Task: estimate the r²SCAN result for interstitially incorporated W in amorphous LaAlO$_{3}$ (charge state +4, averaged over cells) (remark: a learned potential made the glass).
Answer: Bader charge of W (at the start of migration) 2.24 e, net spin moment (at the start of migration) 1 μB, distance from W to its nearest atom (at the start of migration) 1.86 Å and strain energy of the glass (at the start of migration) 10.33 eV

Task: estimate the r²SCAN on r²SCAN+rVV10 geometries result for a surface W atom (bonded to 2 O and 10 W, and to Zn of the adsorbate; 1.2 Å below the adsorbate-free surface's top heavy atom) beside the adsorbed product of the step ZnEt2 → ZnEt* + Et* on (110) surface of tungsten with a 2×1 superstructure of oxygen in threefold hollows at half-monolayer coverage (0.88 nm⁻² coverage) (remark: the product may have lower forms).
Answer: Bader charge of W (ground state) 0.61 e and Bader charge of W (with the core hole, counting its charge) 0.04 e

Task: estimate the r²SCAN on r²SCAN+rVV10 geometries result for a W atom (in F4W; bonded to 4 F, and to 2 O of the surface) of the adsorbed product of the step WF5* → WF4* + F* (earlier: WF6 dissociates at its bond to F) on clean ($\bar{1}$11) face of HfO$_{2}$ in the monoclinic phase (0.76 nm⁻² coverage) (remark: the product may have lower forms; less sure, as electrons probably drifted into a level that the hole pulls down).
Answer: Bader charge of W (with the core hole, counting its charge) 3.00 e and adsorbate's gain of Bader electrons with the core hole (which overstates the charge transfer) 0.77

Q: What does r²SCAN give for W diffusion by exchange with a vacancy in cubic HfC (Fm$\bar{3}$m, cubic) (Hf-site substitutional–vacancy pair, vacancy also on the Hf site)?
A: The Bader charge of W (at the transition state) is 1.65 e, the magnetic moment of W (at the transition state) is 0 μB, the relaxation volume (at the transition state) is 5.8 Å³ and the shortest W-C distance (at the transition state) is 1.94 Å.

Task: estimate the r²SCAN on r²SCAN+rVV10 geometries result for a W atom (in Cl3W; bonded to 3 Cl, and to 4 Ir of the surface) of the adsorbed product of the step WCl4* → WCl3* + Cl* (earlier: WCl5 dissociates at its bond to Cl) on bare Ir(111) (coverage 0.98 per nm²) (remark: the product may have lower forms).
Answer: Bader charge of W (ground state) 1.63 e, Bader charge of W (with the core hole, counting its charge) 1.17 e and adsorbate's gain of Bader electrons with the core hole (which overstates the charge transfer) 1.30

Task: estimate the r²SCAN on r²SCAN+rVV10 geometries result for a W atom (bonded to 4 N, and to Ni of the surface) of intact adsorbed W(NtBu)2(NMe2)2 on clean (010) face of orthorhombic NiSi (Pnma, shortest axis b) (0.44 nm⁻² coverage) (remark: the thin slab distorts; the surface is metastable, as it has a lower form; partly dissociated, with a bond stretched by over 18%).
Answer: Bader charge of W (ground state) 1.94 e, Bader charge of W (with the core hole, counting its charge) 1.48 e and adsorbate's gain of Bader electrons with the core hole (which overstates the charge transfer) 1.19

Task: estimate the r²SCAN result for W diffusion by exchange with a vacancy in cubic OsAl (Pm$\bar{3}$m, cubic) (begun from W on an Os site and an Os vacancy, lowest pair configuration with W relocated to an Al site).
Answer: Bader charge of W (in the lowest state) 0.72 e, magnetic moment of W (in the lowest state) 0 μB, relaxation volume (in the lowest state) 3.2 Å³, shortest W-Os distance (in the lowest state) 2.54 Å and shortest W-Al distance (in the lowest state) 2.72 Å

Task: estimate the r²SCAN result for an extra W atom in borosilicate glass with four B to 15 Si (charge +3, mean over cells' lowest sites) (remark: the glass is a bond-switching model).
Answer: Bader charge of W 2.02 e and net spin moment 3 μB

Q: What does r²SCAN on r²SCAN+rVV10 geometries give for a W atom (in C5O5W; bonded to 5 C, and to 4 Cu of the surface) of reacted W(CO)6 (split into C5O5W (on Cu) and CO (on Cu)) on uncovered (100) face of copper (0.99 nm⁻² coverage) (remark: other products may be lower)?
A: The Bader charge of W (ground state) is 1.38 e, the Bader charge of W (with the core hole, counting its charge) is 1.03 e and the adsorbate's gain of Bader electrons with the core hole (which overstates the charge transfer) is 0.91.